Calculated properties

| compound | case | functional | remark | result |
|---|---|---|---|---|
| ZrSiS (001)/TiO2 (112) (I41/amd) stack | - | r2SCAN+rVV10 with HSE06 band edges | this method failed a lab check: a barrier's change between two metals on one substrate | E_c − E_F at the interface 0.32 eV; E_F − E_v at the interface 3.27 eV |
| Ge in place of Si at the interface of CoSi2(111) on Si(111), type A | 1.95×10¹⁴ per cm² | r²SCAN | an idealized interface; this method failed its lab check | Schottky barrier height for electrons 0.26 eV; hole barrier height 0.51 eV |
| RhSi contact to InGaAs2 (001) | - | r2SCAN with HSE06 band edges | this method failed a lab check: a barrier's change between two contacts on one III–V crystal; this method failed a lab check: a barrier's change between two nitrides or other such compounds on Si or Ge | E_c − E_F at the interface -0.12 eV; E_F − E_v at the interface 0.64 eV |
| Sb contact to InAlAs2 (110) | - | r2SCAN with HSE06 band edges | this method failed a lab check: a barrier's change between two contacts on one III–V crystal; this method failed a lab check: a barrier's change between two nitrides or other such compounds on Si or Ge | E_c − E_F at the interface 0.67 eV; E_F − E_v at the interface 0.69 eV |
| Pnma Cr3C2(001) on Fm-3m CaO(100) | - | r2SCAN+rVV10 with HSE06 band edges | this method failed a lab check: a barrier's change between two metals on one substrate | E_c − E_F at the interface 1.54 eV; E_F − E_v at the interface 3.78 eV |
| Ni3B (001)/V2O5 (001) stack | - | r2SCAN+rVV10 with HSE06 band edges | this method failed a lab check: a barrier's change between two metals on one substrate | E_c − E_F at the interface 0.32 eV; E_F − E_v at the interface 2.51 eV |
| ScGe contact to 6H-SiC (000-1) | - | r2SCAN with HSE06 band edges | this method failed its lab check | E_c − E_F at the interface 1.15 eV; E_F − E_v at the interface 1.76 eV |
| Co(0001) on SiO2(0001) (quartz structure) | - | r2SCAN+rVV10 with HSE06 band edges | - | E_c − E_F at the interface 3.07 eV |